Calculations on ordered CdTe0.75Se0.25 (space group Pmm2) with r2SCAN + spin-orbit coupling (remark: The undoped crystal's own electrons and holes change the coefficient by 10 μV/K or more up to 10¹⁸ per cm³ at 900 K, and the second set's often at heavier doping and lower temperature too. Those values hang on the gap, and on giving electrons and holes the same relaxation time. r2SCAN usually makes a gap too narrow. HSE06 gives these bands a gap of 1.16 eV) yield a undoped Seebeck coefficient with scattering by density of states (600 K) of -689 μV/K and a undoped Seebeck coefficient with scattering by density of states (900 K) of -456 μV/K.

With r2SCAN + spin-orbit coupling, we obtain for Ca4BiSbO (space group I4mm) (remark: The undoped crystal's own electrons and holes change the coefficient by 10 μV/K or more up to 10¹⁸ per cm³ at 900 K, and the second set's often at heavier doping and lower temperature too. Those values hang on the gap, and on giving electrons and holes the same relaxation time. r2SCAN usually makes a gap too narrow. HSE06 gives these bands a gap of 1.09 eV) a undoped Seebeck coefficient with scattering by density of states (600 K) of -231 μV/K and a undoped Seebeck coefficient with scattering by density of states (900 K) of -187 μV/K.